Simulation summary

AlBaF6Li(11-20) surface in P312, #149, slab thickness = 10.3 Å
functional: LDA
remark: doubtful: it includes the strain energy of another functional's geometry
surface energy: 0.7 J/m²

C2CaCoFe in I-4m2, #119, Sr_Ca defect, 1 out of 5
functional: HSE06
substitution energy: 0.3 eV

AlRu4Ta3 in R-3m, #166, Mn_Ta defect (8-fold site), 1 out of 12
functional: HSE06
density of states within about 0.4 eV of the Fermi level: 0.412 states/eV per atom
largest spin moment on one atom: 4.307 μB

CsCaMnCl6 in C2, (100) surface, 10.4 Å film
functional: HSE06
ionization potential: 7.9 eV

B2Ta3 in P4/mbm, #127, substitutional vanadium impurity at the Ta site (12-fold site), 1 out of 18
functional: GGA-PBEsol
density of states within about 0.4 eV of the Fermi level: 0.292 states/eV per atom

ordered Sn0.25Si0.75 in C2/m, #12, Sn_i^0 defect, 32-atom cell, Si-rich growth conditions
functional: GGA-PBEsol
defect formation energy: 1.0 eV

Mg2Sc2Zr, (001) slab, ca. 11 Å thick, in the ordered crystal's own setting, outermost Mg sites occupied by Li
functional: MVS
density of states within about 0.2 eV of the Fermi level: 0.951 states/eV per atom

Mo2Mn3Fe in R-3m
functional: r²SCAN
remark: doubtful
lattice constant a: 4.688 Å
lattice constant c: 11.69 Å
density: 9.233 g/cm³
mean distance to the nearest neighbour: 2.484 Å
mean distance from Mn to its 6 nearest neighbours: 2.354 Å